Simulation summary

r2SCAN+D3(BJ) predicts that MgSn2O3 in C2/m has a volume of 16.7 Å³ per atom.